Calculations on an O atom (bonded to 3 Ga; 2.73 Å from the defect) at interstitial H (charge -1; as H on metal; nearest metals Ga at 1.7 Å, In at 2.0 Å, Ga at 2.7 Å, In at 3.3 Å and In at 3.3 Å) in a-In-Ga-O (cation ratio In:Ga = 1:1) with HSE06 on r2SCAN geometries (remark: such values missed their lab check; a learned potential made the glass; usually not the lowest form at this charge) yield a C_Q (e²qQ/h) of ¹⁷O of 5.82 MHz.
Calculations on the etch step (*O)2(*SiF)SiF + HF(g) → (*O)(*SiF)SiF2 + *OH (HF breaking the Si-O back bond; O inserted in two of its back bonds) on Si(100)-(2×1), with one F on each dimer atom (1.18 nm² cell) with RPBE//r2SCAN+rVV10 (remark: not checked against measurements) yield an adsorption energy E_ads before reaction (negative = exothermic) of 0.09 eV and an energy of the product state with respect to the non-interacting reactants of -0.22 eV.